Calculated properties

The band of the Hf-N stretch of N bonded to two C, Hf and Zn (mixed with the skeletal bend at N bonded to two C, Hf and Zn; skeletal bend at Zn bonded to N and three O; one mode per cell) at the reacting site after the step Zn-O-H* + Hf(NMe2)4 → Zn-O-Hf(NMe2)3* + HNMe2 (earlier: ZnMe2 binds at O-H and loses Me as CH4, then H2O replaces the grafted group's Me with OH, releasing CH4) on alpha-cristobalite SiO₂ (101) surface carrying 4.9 × 10¹⁴ single silanols/cm² (1.6 nm² cell) was studied in r2SCAN+rVV10 (remark: such values missed their lab check in r2SCAN+rVV10; the product may have lower forms), where its harmonic wavenumber equals 495 cm-1 and its harmonic wavenumber with D in place of H equals 439 cm-1.

an extra Ge atom in organosilicate glass (SiCOH) with CH2 as a quarter of its bridges (charge 0, mean over cells) was studied in PBEsol on r2SCAN geometries (remark: not checked against measurements; the glass is a bond-switching model), where its barrier to migrate 10 Å from its lowest site equals 2.33 eV.

An interstitial Br atom (Brᵢ) in dititanium nitride [No. 136] (another low site, Br takes a site of N and pushes that atom out, Br next to 6 Ti, host N displaced off the lattice sites, 0.04 Å from the nearest ideal N site) was studied in r2SCAN+rVV10 on rescaled r2SCAN geometries (remark: not checked against measurements), where its relative energy (above r2SCAN's most stable site, which has Br next to 8 Ti and 4 N; without zero-point energy) equals 0.06 eV.

Within r2SCAN+rVV10, the band of the O-H stretch of weakly hydrogen-bonded OH bonded to two Al (the higher in wavenumber of 2 such; one mode per cell) at the reacting site before the step O-SiMe3* + AlMe3 → O-AlMe2* + SiMe4 (earlier: SiMe3(NMe2) binds at O-H and loses NMe2 as HNMe2) on hydroxylated α-Al₂O₃(0001) (15.3 bridging OH/nm²) (1.4 nm² cell) (remark: not checked against measurements) is found to have an infrared intensity (per cell, field normal to the surface) of 57 km/mol.